Simulation summary

formula	case	theory	remark	result
a-SiO2 (4.1 OH/nm²)	CF3C2H4SH adsorbed, at a gas pressure of 10 Pa, in a 1.45 nm² simulation cell	transition-state theory on optB88-vdW//r²SCAN+rVV10	not checked against measurements; one patch of a glass that a learned potential made; the slab has a lower form	log10 of the equilibrium fractional coverage by the intact molecule, ignoring reactions (250 °C) -4.9
a-Al2O3 (7.2 OH/nm²)	MoCl5 adsorbed on a full inhibitor layer of 1,3-diisopropylimidazol-2-ylidene (bound by IiPr → IiPr*; 0.9 per nm²), at a gas pressure of 10 Pa, in a 1.11 nm² simulation cell	transition-state theory on optB88-vdW//r²SCAN+rVV10	not checked against measurements; one patch of a glass that a learned potential made; the slab has a lower form; with estimated vibrations	log10 of the equilibrium fractional coverage by the intact molecule, ignoring reactions (400 °C) -0.1
a-Si3N4 with an areal density of 4.3 per nm² for NH2 and 4.3 per nm² for NH	bis(ethylcyclopentadienyl)ruthenium adsorbed on a full inhibitor layer of butyltrihydroxysilane (bound by Si(nBu)(OH)3 + NH2* → SiC4H11O3* + NH3; 3.4 per nm²), less one molecule per cell,, at a gas pressure of 10 Pa, in a 1.16 nm² simulation cell	transition-state theory on HSE06-D3(BJ)//r²SCAN+rVV10	not checked against measurements; one patch of a glass that a learned potential made; the reference layer relaxed to a lower form; the slab has a lower form; with estimated vibrations	log10 of the equilibrium fractional coverage by the intact molecule, ignoring reactions (250 °C) -2.8
clean (0001) facet of Ru	pentakis(dimethylamido)tantalum adsorbed on a full inhibitor layer of acetic acid (bound by AcOH → C2H3O2* + ½ H2; 7.6 per nm²), less one molecule per cell,, at a gas pressure of 10 Pa, in a 1.57 nm² simulation cell	transition-state theory on r²SCAN+rVV10	not checked against measurements; with estimated vibrations	log10 of the equilibrium fractional coverage by the intact molecule, ignoring reactions (250 °C) -10.7
bare W(110)	pentakis(dimethylamido)tantalum adsorbed on a full inhibitor layer of butanethiol (bound by BuSH → C4H9* + S* + ½ H2; 2.7 per nm²), 1.48 nm² cell, gas at 10 Pa	transition-state theory on rev-vdW-DF2//r²SCAN+rVV10	not checked against measurements; with estimated vibrations	log10 of the equilibrium fractional coverage by the intact molecule, ignoring reactions (250 °C) -8.8
a-HfO2 (6.7 OH/nm²)	butanoic acid adsorbed, at a gas pressure of 10 Pa, in a 1.19 nm² simulation cell	transition-state theory on rev-vdW-DF2//r²SCAN+rVV10	not checked against measurements; one patch of a glass that a learned potential made	log10 of the equilibrium fractional coverage by the intact molecule, ignoring reactions (250 °C) -1.9